Formula & Space group & System & Theory & Remark & Result & experimental value \\
\hline
tetragonal ordered Mg$_{0.5}$Zn$_{0.5}$O & P-42$_{1}$m, no. 113 & neutral vacant Mg site (site 2 of 2), vs. pure elements, 32 atoms/cell & LDA & doubtful: it includes the strain energy of another functional's geometry & energy of formation 8.27 eV & - \\
(1 0 1)-oriented alpha-CuAlBr$_{4}$ surface & P-42c, no. 112 & t$_{film}$ = 10.0 Å & r2SCAN & - & γ$_{surf}$ 0.09 J m⁻² & - \\
monoclinic Ir$_{3}$Co$_{4}$Ag & P2/m, no. 10 & - & TM & - & DOS within ~0.4 eV of E$_{F}$ 1.122 states/eV per atom; spin polarization near the Fermi level -37.53 %; largest atomic spin magnetic moment 1.915 μB & - \\
cubic V$_{2}$MoFe & Fm-3m, no. 225 & - & mTASK & - & DOS within ~0.2 eV of E$_{F}$ 0.327 states/eV per atom & - \\
(0 0 1)-oriented orthorhombic Nb$_{5}$Ru$_{6}$Pd surface & Immm, no. 71 & t$_{film}$ = 6.4 Å & r2SCAN+SOC & - & DOS within ~0.2 eV of E$_{F}$ 0.988 states/eV per atom & - \\
cinnabar-type HgTe & - & Ca dopant on a Hg site, 16.7% Ca doping & HSE06 & - & theoretical largest spacing between adjacent energy levels near the Fermi level 1.514 eV; theoretical occupied-unoccupied gap 1.514 eV & undoped HgTe (F-43m): band gap = 0.0 eV (300 K) \\
AgCrO3F & C2/m & - & rVV10 & - & V/N 14.5 Å³/atom & - \\
Nb6CP2 & C2/m & - & HSEsol & - & theoretical E$_{gap}$ 0.00 eV & - \\
Au6AgIn2 & P42/mnm & (100) surface, 8.9 Å film & HSE06 & - & work function Φ 4.39 eV & - \\
(1 0 0)-oriented orthorhombic ordered Mg$_{0.2}$Hg$_{0.8}$Se$_{0.2}$Te$_{0.8}$ surface & Imm2, no. 44 & t$_{film}$ = 6.8 Å & MGGAC & - & electron affinity 3.86 eV & - \\
orthorhombic BaCa$_{5}$As$_{6}$ & Amm2, no. 38 & - & HSE06 & - & theoretical E$_{gap}$ 0.37 eV & - \\
triclinic ordered Au$_{2}$Si$_{0.5}$Ge$_{0.5}$O$_{3}$ & P1, no. 1 & - & TM & doubtful: it includes the strain energy of another functional's geometry & ΔH$_{mix}$ relative to Au$_{2}$GeO$_{3}$ (Cc) and Au$_{2}$SiO$_{3}$ (Cc) 2.685 meV/atom & - \\
(1 1 0)-oriented tetragonal NbMoCr$_{2}$C$_{2}$ surface & P4mm, no. 99 & t$_{film}$ = 8.6 Å & r2SCAN & - & mean nearest-neighbor separation 2.010 Å; separation of the film's two opposite outermost atomic planes 6.893 Å; shortest nearest-neighbor distance 1.934 Å & - \\
(0001)-oriented rhombohedral Ta$_{5}$Mo$_{2}$ surface & R-3m, no. 166 & t$_{film}$ = 19.5 Å & TM & - & DOS within ~0.2 eV of E$_{F}$ 1.103 states/eV per atom & - \\
Cu3Ge & Pm-3m & (311) surface, 6.6 Å film & LDA & - & DOS within ~0.2 eV of E$_{F}$ 0.348 states/eV per atom & - \\
tetragonal SrNb$_{5}$O$_{8}$ & P4/m, no. 83 & - & HSE06 & - & DOS within ~0.4 eV of E$_{F}$ 0.124 states/eV per atom & - \\
HfZr2TiSe8 & P3m1 & Sc substituting for Zr (site 1 of 2), 1 in 8 & SOGGA & doubtful: it includes the strain energy of another functional's geometry & energy of substitution 0.00 eV & - \\
Ti2BrI5 & Amm2 & - & r2SCAN+D3(BJ) & doubtful: the cell's symmetry or starting geometry may have kept it from a lower structure & largest atomic spin magnetic moment 0.924 μB & - \\
(10-10)-oriented trigonal KRhTe$_{2}$ surface & P-3m1, no. 164 & t$_{film}$ = 7.1 Å & PBEsol & - & theoretical E$_{gap}$ 0.00 eV & - \\
CsRbNbI6 & F-43m & - & r2SCAN & - & heat of formation -1.27 eV atom⁻¹ & - \\
orthorhombic PdAu$_{14}$In & Amm2, no. 38 & neutral vacant Au site (site 6 of 7), 32 atoms/cell & LDA & - & DOS within ~0.4 eV of E$_{F}$ 0.282 states/eV per atom & - \\
Au3SnSb2 & Fmmm & - & PBEsol & - & bulk modulus 92 GPa & - \\
orthorhombic Co$_{2}$TiO$_{4}$ & Imma, no. 74 & neutral Ti antisite on the Co site (6-fold site), 28 atoms/cell & r2SCAN+rVV10 & not the ground state & net spin magnetisation per cell 19 μB; largest atomic spin magnetic moment 2.590 μB & - \\
monoclinic MgCd$_{2}$Te$_{3}$ & Cm, no. 8 & neutral vacant Cd site (site 1 of 4), 36 atoms/cell & TM & doubtful: the moment doesn't fit the electron count, so bands are partly filled on this k-mesh & net spin magnetisation per cell 0.998 μB; largest atomic spin magnetic moment 0.154 μB & - \\
monoclinic ordered MoS$_{1.75}$Te$_{0.25}$ & Cm, no. 8 & neutral Te self-interstitial, vs. pure elements, 24 atoms/cell & rVV10 & doubtful: the cells may differ in a second way, such as a distortion that only some of them made, so their differences needn't come from the stated change & energy of formation 2.93 eV & - \\
triclinic Mg$_{7}$ReC$_{12}$ & P1, no. 1 & middle pair & r2SCAN+D3(BJ) & - & theoretical largest spacing between adjacent energy levels near the Fermi level 0.233 eV; theoretical occupied-unoccupied gap 0.000 eV & - \\
tetragonal Ru$_{6}$CoCuAl$_{8}$ & P4/mmm, no. 123 & neutral Co antisite on the Ru site (site 3 of 4), 32 atoms/cell & r2SCAN & - & DOS within ~0.4 eV of E$_{F}$ 0.496 states/eV per atom & - \\
monoclinic SrPt$_{2}$SnAs & P2$_{1}$/m, no. 11 & - & LDA & - & DOS within ~0.2 eV of E$_{F}$ 0.473 states/eV per atom & - \\
tetragonal Y$_{2}$ScZn & P4mm, no. 99 & neutral vacant Sc site, vs. pure elements, 32 atoms/cell & PET-MAD-S 1.6 (machine-learned potential) & - & energy of formation 1.92 eV & - \\
orthorhombic W$_{8}$Ge$_{2}$GaSi$_{13}$ & Imm2, no. 44 & two widely spaced dopants & r2SCAN+SOC & doubtful: it includes the strain energy of another functional's geometry & defect–defect interaction energy (negative if attractive) 0.276 eV & - \\
rhombohedral VZn$_{3}$Ga$_{3}$ & R-3m, no. 166 & Li dopant on a Zn site, substitution level 1/12 & r2SCAN & - & DOS within ~0.4 eV of E$_{F}$ 0.256 states/eV per atom & - \\
orthorhombic Mg$_{2}$RhNiSb$_{2}$ & Ibam, no. 72 & - & HSE06 & - & DOS within ~0.4 eV of E$_{F}$ 0.383 states/eV per atom & - \\